Calculated properties

Within DFT-PBEsol, a 2D form of WSe2 (using the WS2 cell parameters) is found to have an ionisation energy of 5.0 eV.